First-principles data

According to r²SCAN+rVV10, K2LaBiTe4 [P2/m] has an average volume per atom of 37.5 A^3/atom.
According to r²SCAN+rVV10, Cs2GeBr2Cl4 [I4/mmm] has an average volume per atom of 30.5 A^3/atom.
According to r2SCAN, La12ScIn3 [P4/mmm] has an average volume per atom of 33.2 A^3/atom.
At the r2SCAN level, La2MgCu3 [P-3m1] shows an average volume per atom of 21.7 A^3/atom.
At the r²SCAN+rVV10 level, RbCeMnSe3 [Cmcm] shows an average volume per atom of 30.5 A^3/atom.
According to r2SCAN, MgMo3S4 [P-1] has an average volume per atom of 17.7 A^3/atom.
At the r2SCAN level, TiWB3 [Cmcm] shows an average volume per atom of 9.2 A^3/atom.
At the r2SCAN level, SrCuAgAs2 [P4/nmm] shows an average volume per atom of 20.5 A^3/atom.
According to r2SCAN, MoNi14Ge [P4/mmm] has an average volume per atom of 10.9 A^3/atom.
According to r2SCAN, KEuFeH6 [F-43m] has an average volume per atom of 11.5 A^3/atom.
According to r2SCAN, Ga6Al5 [C2/m] has an average volume per atom of 17.5 A^3/atom.
According to r2SCAN, ReTc2N [P-6m2] has an average volume per atom of 12.0 A^3/atom.